Task: estimate the r²SCAN+rVV10 with HSE06 band edges result for the R$\bar{3}$ CaSnF$_{6}$ (01$\bar{1}$2)/Pnna BiTaO$_{4}$ (010) interface.
Answer: valence band offset ΔE$_{v}$ (positive if lower in the substrate) -5.70 eV and conduction band offset ΔE$_{c}$ (positive if lower in the substrate) -1.94 eV

Task: estimate the HSE06 result for WAlO$_{4}$ (No. 12).
Answer: computed band gap E$_{g}$ 2.34 eV

Task: estimate the r²SCAN+rVV10 result for Fm-3m Au(100) on P4/nmm LaOCl(001).
Answer: minimum interfacial distance 2.84 angstrom and dipole-induced potential shift at the interface 0.615 eV

Task: estimate the r²SCAN+rVV10 with HSE06 band edges result for the P3$_{1}$21 GaAsO$_{4}$ (0001)/P6$_{3}$/mmc MoSe$_{2}$ (0001) interface.
Answer: valence band offset ΔE$_{v}$ (positive if lower in the substrate) -3.15 eV and conduction band offset ΔE$_{c}$ (positive if lower in the substrate) 0.762 eV